Simulation summary

tetragonal Au2NbGa (space group P4/mmm, No. 123) by r²SCAN => real part of the dielectric function at 633 nm -3.2, dielectric loss factor ε″ at 633 nm wavelength 23
orthorhombic SrGa2Ge2 (space group Pnma, No. 62) by r²SCAN => real part of the dielectric function at 633 nm 25, dielectric loss factor ε″ at 633 nm wavelength 23
tetragonal Ta3W2 (space group I4/mmm, No. 139) by r²SCAN => real part of the dielectric function at 633 nm 1.5, dielectric loss factor ε″ at 633 nm wavelength 21
orthorhombic YCrB4 (space group Pbam, No. 55) by r²SCAN => real part of the dielectric function at 633 nm 9.7, dielectric loss factor ε″ at 633 nm wavelength 21
tetragonal La2TiPd9 (space group P4/mmm, No. 123) by r²SCAN => real part of the dielectric function at 633 nm 11, dielectric loss factor ε″ at 633 nm wavelength 23
monoclinic Pd5Sn (space group C2/m, No. 12) by r²SCAN => real part of the dielectric function at 633 nm -8.9, dielectric loss factor ε″ at 633 nm wavelength 19
hexagonal LiCu2Sn (space group P63/mmc, No. 194) by r²SCAN => real part of the dielectric function at 633 nm 1.6, dielectric loss factor ε″ at 633 nm wavelength 5.8
ScPdSi (space group Pnma) by r²SCAN => real part of the dielectric function at 633 nm 2.0, dielectric loss factor ε″ at 633 nm wavelength 18
orthorhombic Ca6Pt5Au (space group Immm, No. 71) by r²SCAN => real part of the dielectric function at 633 nm -17, dielectric loss factor ε″ at 633 nm wavelength 15
tetragonal HfTiAuIn (space group P4mm, No. 99) by r²SCAN => real part of the dielectric function at 633 nm -0.28, dielectric loss factor ε″ at 633 nm wavelength 16
orthorhombic RuB2 (space group Pmmn, No. 59) by r²SCAN => real part of the dielectric function at 633 nm 5.1, dielectric loss factor ε″ at 633 nm wavelength 19
tetragonal BaSc2Sb2O (space group P4/mmm, No. 123) by r2SCAN+rVV10 => real part of the dielectric function at 633 nm 9.5, dielectric loss factor ε″ at 633 nm wavelength 6.9